Calculations on CoPdNi4 (C2/m, No. 12) with HSE06 hybrid DFT (remark: doubtful: it includes the strain energy of another functional's geometry) yield a formation energy from the elements of -0.14 eV/atom.

With DFT (PBEsol), we obtain for Mo2W2PdPt7 (Pmm2, No. 25) (-0.75% biaxial strain in the (001) plane) a calculated energy gap of 0.00 eV.

With DFT (PBEsol), we obtain for CsB3S5 (P1, No. 1) (+3% uniaxial strain along [100], other dimensions held) a hole effective mass m_h* harmonically averaged over directions of 2.016 mₑ, a strain-induced change in total energy of 3.577 meV per atom and a tension-positive uniaxial stress of 1.711 GPa.

With rev-vdW-DF2, we obtain for Hf3PtS2Se6 (P2/m, No. 10) (+1% uniaxial strain along [010], other dimensions held) a strain-induced change in total energy of 0.906 meV per atom and a tension-positive uniaxial stress of 1.318 GPa.

Calculations on Ag2MnF6 (C2/m, No. 12) with PET-OMat-S (machine-learned potential) yield a cell volume per atom of 14.4 Å^3/atom.

With CAM-B3LYP+SOC, we obtain for SrCaCr2O8 (I-4m2) a minimum optical phonon frequency ω_min at the Γ point (imaginary modes negative) of 69.88 cm-1.

With r²SCAN+D3(BJ), we obtain for α-ruthenocene (C10H10Ru) a hole effective mass m_h* harmonically averaged over directions of 4.554 mₑ.

With PET-OMat-S (machine-learned potential), we obtain for Pd12AuSn3 (P4/mmm, No. 123) (+2% uniaxial strain along [001], other dimensions held) a strain-induced change in total energy of 3.629 meV per atom and a tension-positive uniaxial stress of 3.483 GPa.

With PET-OMat-S (machine-learned potential), we obtain for Nb2MoIr (Fm-3m) a bulk modulus of 229 GPa.

Calculations on NbMn3Te4 (P-43m, No. 215) with r2SCAN meta-GGA yield a magnetization M of 1.50 μB per atom.

Calculations on Np2Te5 (P42/nmc, No. 137) (+1% uniaxial strain along [110]) with HSE06 hybrid DFT yield a magnetization M of 0.99 μB per atom.

With SevenNet-l3i5+D3(BJ) (machine-learned potential), we obtain for ZnGa2GeO6 (P-3m1, No. 164) a formation energy from the elements of -1.62 eV/atom.